Calculations on an O vacancy near the interface of Hf$_{0.5}$Zr$_{0.5}$O$_2$/SiO$_2$ on the Si(001) substrate (0.1 Å into the amorphous Hf0.5Zr0.5O2 from interface 3, the second interface of SiO2 with Hf0.5Zr0.5O2, at a site bonded to 1 Si + 1 Zr) with HISS (remark: one site in one model; a lower structure may be missing; the same calculation in HSE06 missed its lab check) yield a spacing of the (q/q−1) and (q+1/q) charge transition levels, U_eff = ε(q/q−1) − ε(q+1/q), at q = +1 of -1.60 eV. With PBE0-D3(BJ)//ωB97X-D3(BJ), we obtain for the gas-phase electron-impact dissociative ionization e + Zn(O$_2$CH)$_2$ → Zn(O$_2$CH)⁺ + O$_2$CH + 2e (remark: not checked against measurements) a 0 K thermochemical limit for the reaction of 12.61 eV. Calculations on Si replacing Ti in rutile (titania) (atoms exchanged with reservoirs of the pure elements) with DFT-HSE06 (remark: a hybrid suits this metal reservoir poorly; not checked against measurements) yield a defect formation enthalpy with the Fermi energy at midgap of 2.04 eV, a favored charge state for the Fermi level at the gap center of 0.00 e, a formation energy E$_f$ of the defect with charge +2 for a Fermi level at the top of the valence band of 0.77 eV and a formation energy E$_f$ of the defect with charge 0 for a Fermi level at the top of the valence band of 2.04 eV. Calculations on the O⁻ + PtF$_2$ dissociation channel of isolated PtOF$_2$⁻ with ωB97M-V//ωB97X-D3(BJ) (remark: not checked against measurements) yield a dissociation energy at 0 K of 4.67 eV.